DFT results

SevenNet-l3i5 (machine-learned potential) run on PtCu2Al2 [R3m] (remark: without LO-TO splitting) finished: highest zone-center phonon frequency = 422 cm-1
GGA-PBEsol run on ScSb₃Te₆, 2D slab finished: computed smallest direct gap = 1.085 eV
PET-OMAD-S (machine-learned potential) run on Ga3Al2N5 [Imm2] finished: volume = 11.0 Å³/atom
LDA run on In₃Y₂Mg₃ [P6̄m2, #187] finished: density of states within about 0.2 eV of the Fermi level = 0.660 states/eV per atom
rev-vdW-DF2 run on PbSi₄C₄Sn [P3m1, #156] finished: lattice constant a = 3.199 Å, lattice constant c = 16.84 Å, density = 5.410 g/cm³, mean distance to the nearest neighbour = 2.001 Å, shortest distance from Sn to its first shell of neighbours = 2.083 Å, longest distance from Sn to its first shell of neighbours = 2.215 Å
MACE-MPA-0 (machine-learned potential) run on Fe₂BiTiO₆ [R3, #146], under uniaxial strain of -1.6% in the [0001] direction finished: energy relative to the unstrained cell = 1.059 meV/atom, uniaxial stress, positive in tension = -1.735 GPa
rev-vdW-DF2 run on FeZnSe₂ [P4̄m2, #115], under uniaxial strain of -2% in the [001] direction finished: net magnetic moment = 0.00 μB/atom
GGA-PBEsol run on In₂O₃ [Fdd2, #43] finished: mean electron effective mass = 0.14 m_e; vs experiment: In2O3 (cubic, Ia-3): electron mass 0.3 m_e